MACE-MPA-0 (machine-learned potential) predicts that MgZnGeO4 (space group I212121) has a formation energy of -2.08 eV atom⁻¹.
r2SCAN gives Hf3S4Se2 (space group P-3m1, trigonal) (remark: doubtful: it includes the strain energy of another functional's geometry) a formation energy of -1.72 eV atom⁻¹.
MACE-MPA-0 (machine-learned potential) gives ordered W0.5Mo0.5GeSi (space group P4/mmm, tetragonal) a formation energy of -0.20 eV atom⁻¹.
r2SCAN gives MnZnS2 (space group P-3m1, trigonal) (remark: not the ground state; doubtful: it includes the strain energy of another functional's geometry) a formation energy of -0.84 eV atom⁻¹.
PBE gives LuNbO4 (space group P21) a formation energy of -3.07 eV atom⁻¹.
LDA predicts that Pb3C2Ge (space group P3m1, trigonal) (remark: doubtful: it includes the strain energy of another functional's geometry) has a formation energy of 1.21 eV atom⁻¹.
PBEsol gives W4Ag (space group I4/mmm, tetragonal) a formation energy of 0.45 eV atom⁻¹.
PBE predicts that Au9Ag2PdIn3 (space group P3m1, trigonal) has a formation energy of -0.05 eV atom⁻¹.